At the r2SCAN+rVV10 level, GaTe₃Y₄ in Cmmm shows a modulus of rigidity (G) of 36.9 GPa, a Young's modulus of elasticity of 92.5 GPa, a negative ratio of transverse to axial strain of 0.25, a density of 5.90 g/cm³, a bulk modulus B of 62.2 GPa and an A^U of 1.2.